formula  space group  case  method  remark  result  experiment
Sc2ZrZn  #123  -  HSE06  -  bulk modulus B_0 75 GPa  -
Mo2IrSi3  #123  +2% biaxial strain in the (110) plane  PET-OMat-S (machine-learned potential)  -  V/N 14.0 Å^3/atom  -
SbCoF6  #148  -  PBEsol  -  magnetization M 0.35 μ_B/atom  -
RbCs3KF5  #8  -  r2SCAN  -  static dielectric constant ε_0 7.9  -
Cd3Hg3Se2Te4  #8  +2.4% uniaxial strain along [010], other dimensions held  PET-MAD-S 1.6 (machine-learned potential)  -  lowest Γ-point phonon frequency excluding acoustic modes (imaginary reported as negative) 23.18 cm⁻¹  -
Al3PSb2  P3m1  -  LDA  -  formation enthalpy -0.21 eV/atom  -
Ti2PdAg  #225  on the lattice of Sc2PdAg  r2SCAN  -  computed E_g 0.00 eV  -
Pb2TeCl2  #12  -  LDA  -  V/N 29.5 Å^3/atom  -
MgCaZn3Se5  #44  -  PBEsol  -  lowest Γ-point phonon frequency excluding acoustic modes (imaginary reported as negative) 19.08 cm⁻¹; average ε_∞ 6.098; long-wavelength index of refraction (isotropic average) 2.469  -
Ga3Al4N7  #160  -  PBEsol  -  S-wave velocity of the polycrystalline material 4.979 km s⁻¹; elastic-constant Debye temperature T_D 743.8 K  -
AuAg5  #123  -  PBEsol  -  V/N 16.7 Å^3/atom  -
ZrNb2C2  Immm  -  WC  -  computed E_g 0.00 eV  -
CdZn2SeTe2  #156  -  HSE06  doubtful: it includes the strain energy of another functional's geometry  formation enthalpy -0.63 eV/atom  -
K4Na2AsSb  #187  -  SevenNet-l3i5 (machine-learned potential)  -  V/N 35.9 Å^3/atom  -
GaAlN2  Pmmn  at 4 GPa  HSEsol  -  computed E_g 3.55 eV  -
PtPdCo2Ni2  #44  -  PBEsol+DMFT  -  largest screened d-shell local moment in the paramagnetic phase 1.383 Bohr magnetons; maximum short-time (τ = 0) d-shell moment 1.792 Bohr magnetons; quasiparticle mass renormalisation 3.084  -
Ba2GaAl  #160  -  optB86b-vdW+U  doubtful  average electron speed at the Fermi level 2.343 10⁵ m/s  -
Li2MgCl2Br2  #65  -  PET-MAD-S 1.6 (machine-learned potential)  without LO-TO splitting  top zone-centre optical mode 355 cm⁻¹  -
HfTiN2  #59  -  HSE06  -  formation enthalpy -1.77 eV/atom  -
Ba2Ag5LaSe5S  Cm  +0.5% biaxial strain in the (010) plane  r2SCAN50  -  computed E_g 4.40 eV  -
InGaAl4P6  #156  -3% biaxial strain in the (0001) plane  SevenNet-l3i5+D3(BJ) (machine-learned potential)  -  V/N 20.0 Å^3/atom  -
ZnSnBi2  #122  -0.75% uniaxial strain along [001]  r2SCAN+SOC  -  computed E_g 0.00 eV  -
ScZr4TiSi4  #83  -  PET-OMat-S (machine-learned potential)  -  polycrystalline shear modulus in the Voigt-Reuss-Hill approximation 76.90 GPa; E_VRH 190.8 GPa; elastic stiffness constant C11 220.6 GPa; elastic stiffness constant C12 58.22 GPa; elastic stiffness constant C13 91.58 GPa; elastic stiffness constant C33 179.1 GPa  -
ZrMo3S6Te2  #156  -  r2SCAN+D3(BJ)  -  bulk modulus B_0 51 GPa  -
Mg4SnSiO8  #216  -  optB86b-vdW  doubtful  orientationally averaged effective hole mass (harmonic average) 3.471 m_e  -
NaLiO  #216  -  r2SCAN  -  crystal density 2.248 g/cm³; average nearest-neighbour interatomic distance 2.225 Å; lattice parameter a 5.139 Å; average Na-site bond length (4 nearest neighbors) 2.225 Å  -
HfTiAu2  #99  at 5 GPa  r2SCAN  -  V/N 17.5 Å^3/atom  -
CsRbS  #216  -  RS-DDH  -  computed E_g 3.79 eV  -
zinc-blende BP  F-43m  +3% shear strain between [001] and [110]  PBEsol  -  computed E_g 0.92 eV  unstrained BP (zinc blende, F-43m): band gap 2.0 eV
SrGe4O9  C2  -  HSE06  -  formation enthalpy -1.96 eV/atom  -
Sr3Zn3BiAs2H3  #146  at 5 GPa  rev-vdW-DF2  -  computed lowest direct band-gap energy E_dir 1.073 eV  -
SrMg2P2  I4/mmm  -  SOGGA11  -  V/N 23.9 Å^3/atom  -